r²SCAN gives manganese nickel arsenide (MnNiAs) in P4/nmm an elastic shear modulus of 43 GPa and a Young modulus of 113 GPa.

r²SCAN predicts that a calcite-type sodium nitrate(10-17) slab has an E_surf of 0.3 J/m².

r2SCAN+rVV10 gives a GeAs2Se4(0001) slab in R-3m an E_surf of 0.2 J/m².

HSE gives calcium peroxide in Pa-3 a computed band gap of 5.8 eV.

Boltzmann equation in PBEsol gives ZnGa2GeP4 in I-42m (temperature: 300) a PBEsol-BTE ⟨κ_lat⟩ at 300 K of 56.57 W/mK, a phonon thermal conductivity κ_ph in the direction where it is lowest, from the Boltzmann equation with the PBEsol functional at 300 K of 55.41 W/mK, a ratio of κ_ph in the most conductive direction to that in the least conductive (300 K, Boltzmann equation, PBEsol) of 1.03, an average fractional linewidth Γ/ω at T = 300 K from the phonon BTE with PBEsol force constants of 0.49 % and a fraction of lattice thermal conductivity due to wave-like tunneling at 300 K from the Boltzmann transport equation with PBEsol of 0.40 %.

r²SCAN predicts that yttrium cobalt silicide (YCo2Si2) in I4/mmm has a ρ(300 K) of 12 μΩ·cm.

r²SCAN predicts that lutetium copper oxide (LuCuO2) in P63/mmc (temperature: 300) has a c-axis κ_lat at 300 K from first-principles Boltzmann transport (r²SCAN) of 23.09 W/mK.

isotropic Eliashberg theory in PBEsol predicts that the Ra-Th-Hg compound Ra3ThHg4 in P4/mmm has an isotropic Migdal–Eliashberg critical temperature of 0.3 K.

r2SCAN's bands fitted to HSE06's (with spin-orbit coupling) predicts that rubidium tin antimonide (RbSn3Sb3) in Cmc21 has a SOC-included HSE06 gap of the input bands of 0.94 eV.

harmonic phonons in HSE06 (as a correction to r2SCAN's, with PBEsol+U's Born charges) predicts that Sr3Fe3NbSi2O14 in P321 has a one-dimensional root-mean-square displacement of strontium at 298 K (HSE06) of 0.098 Å and an average vibrational frequency of Sr (HSE06) of 124 1/cm.

r²SCAN gives Ca12Se3F20 in C2/m a mass per unit volume of 3.45 g/cm³, an energy above the convex hull of competing phases of 40 meV/atom and an E_coh per atom of 5.30 eV/atom.

r²SCAN predicts that the (2 1 1) face of Mg-In-Ga compound Mg5In2Ga in I4/mcm has an E_surf of 0.7 J/m².